First-principles data

Compound  Space group  System  Theory  Remark  Energy of formation [eV]
BHf2N  Cmcm, No. 63  neutral hafnium-site vacancy (5-fold site), 32-atom host supercell, chemical potentials taken from the elemental phases  PET-MAD-S 1.6 (machine-learned potential)  -  2.47
MoTe8Ti2W  P-6m2, No. 187  neutral molybdenum-site vacancy, 48-atom host supercell, chemical potentials taken from the elemental phases  rVV10  -  2.59
AgBa2Ge3Zn4  P-4m2, No. 115  neutral silver-site vacancy, 40-atom host supercell, chemical potentials taken from the elemental phases  DFT-PBEsol  -  0.29
Ga2InN4Sc  C2/m, No. 12  neutral gallium-site vacancy, 32-atom host supercell, chemical potentials taken from the elemental phases  r2SCAN-L  doubtful: it includes the strain energy of another functional's geometry  4.99
Al5As5GaP  R3, No. 146  neutral arsenic-site vacancy (site 1 of 3), 24-atom host supercell, chemical potentials taken from the elemental phases  DFT-HSE06  doubtful: it includes the strain energy of another functional's geometry  4.64
LaIrSbO  P4/nmm  neutral Sb-on-Ir antisite, 32-atom cell, from the pure elements  DFT-PBEsol  -  1.94
Sc4SbS2  P21/m  neutral Sc vacancy (4-fold site), 28-atom cell, from the pure elements  optB88-vdW  doubtful: it includes the strain energy of another functional's geometry  1.62
In2Al3N5  C2  neutral N vacancy (next to 3 Al and 1 In), 30-atom cell, from the pure elements  DFT-HSE06  doubtful: it includes the strain energy of another functional's geometry  4.65
Ag3Al2Ga  Pmmn, No. 59  neutral hydrogen in an interstitial position, 24-atom host supercell, chemical potentials taken from the elemental phases  r2SCAN+D3(BJ)-ATM+SOC  doubtful: it includes the strain energy of another functional's geometry  0.82
Cr2FeNRh  P4/mmm, No. 123  neutral chromium-site vacancy, 30-atom host supercell, chemical potentials taken from the elemental phases  DFT-PBEsol  doubtful  1.64
InGa2Al3Sb6  Cm  neutral In-on-Ga antisite (site 2 of 2), 36-atom cell, from the pure elements  PET-MAD-S 1.6+D3(BJ) (machine-learned potential)  -  0.10
PbReF6  R-3  neutral Re interstitial, 32-atom cell, from the pure elements  r2SCAN+rVV10  doubtful  3.92
ordered Ta1.75Nb0.25C  P3m1, No. 156  neutral tantalum-site vacancy (site 2 of 7), 48-atom host supercell, chemical potentials taken from the elemental phases  PET-OMat-S (machine-learned potential)  -  4.41
Pt2Se3  C2/m, No. 12  neutral platinum-site vacancy (next to 6 Se), selenium-rich, 30 atoms/cell  rev-vdW-DF2  -  2.00
Nb2Rh9Sc  P4/mmm, No. 123  neutral antisite niobium on the rhodium sublattice (site 4 of 4), 48-atom host supercell, chemical potentials taken from the elemental phases  PET-OMat-S (machine-learned potential)  -  0.58
TiMo3Se7Te  P1  neutral O interstitial, 24-atom cell, from the pure elements  DFT-r2SCAN  doubtful: it includes the strain energy of another functional's geometry  -1.28
Al2AsSb  P3m1  neutral Sb vacancy (site 1 of 2), 32-atom cell, from the pure elements  DFT-PBEsol  -  3.12
VB3  R-3m  neutral V vacancy, 32-atom cell, V-rich  DFT-PBEsol  -  5.40
AuNi4Sc  F-43m, No. 216  neutral scandium-site vacancy, 24-atom host supercell, chemical potentials taken from the elemental phases  PET-OMat-S (machine-learned potential)  -  4.75
ScInAlN3  C2/c  neutral N vacancy (site 1 of 2), 36-atom cell, from the pure elements  DFT-r2SCAN  -  3.45
CaRb2Se4Zn2  C2/m, No. 12  neutral interstitial zinc, 36-atom host supercell, chemical potentials taken from the elemental phases  DFT-HSE06  doubtful: it includes the strain energy of another functional's geometry  2.08
Ag2AsSe4Sn  P1, No. 1  neutral silver-site vacancy (site 1 of 2), 32-atom host supercell, chemical potentials taken from the elemental phases  r2SCAN+D3(BJ)-ATM  doubtful: it includes the strain energy of another functional's geometry  0.32
Au5GeIn  P4/mmm, No. 123  neutral indium-site vacancy, 28-atom host supercell, chemical potentials taken from the elemental phases  DFT-r2SCAN  -  0.97
As3Ga6PSb2  C222, No. 21  neutral antimony-site vacancy, 24-atom host supercell, chemical potentials taken from the elemental phases  TM  doubtful: it includes the strain energy of another functional's geometry  2.79
AgCuAl3  I4mm  neutral Cu vacancy, 45-atom cell, from the pure elements  DFT-HSE06  doubtful: it includes the strain energy of another functional's geometry  0.68
MoS3TeW  R3m, No. 160  neutral sulfur-site vacancy (site 3 of 3), 24-atom host supercell, chemical potentials taken from the elemental phases  rev-vdW-DF2  doubtful: it includes the strain energy of another functional's geometry  3.73
BiLa2Pd4Sb3  P-4m2, No. 115  neutral antisite palladium on the antimony sublattice (5-fold site), 30-atom host supercell, chemical potentials taken from the elemental phases  DFT-HSE06  doubtful: it includes the strain energy of another functional's geometry  2.18
Ti3CrN4  Pmmm  neutral Cr-on-Ti antisite (site 1 of 2), 32-atom cell, from the pure elements  DFT-r2SCAN  -  2.32
Ag2HgSnS3Te  Cm  neutral Sn vacancy, 32-atom cell, from the pure elements  PET-OMat-S (machine-learned potential)  -  2.05
Rh2SiTi  I4/mmm, No. 139  neutral antisite rhodium on the titanium sublattice, 32-atom host supercell, chemical potentials taken from the elemental phases  DFT-r2SCAN  -  1.66
Fe3MnNi4  P2/m, No. 10  neutral antisite manganese on the nickel sublattice (next to 8 Fe and 4 Ni), 32-atom host supercell, chemical potentials taken from the elemental phases  MACE-MPA-0 (machine-learned potential)  -  0.46
Mg5Ag4Zn  P4/mmm  neutral Zn vacancy, 40-atom cell, from the pure elements  PET-OMAD-S (machine-learned potential)  -  0.49